compound  symmetry  case  method  volume [Å³/atom]
Ag2GeTe3  #9  -  r2SCAN meta-GGA  31
Ti5Mn7  #164  ISPIN = 1  r2SCAN meta-GGA  13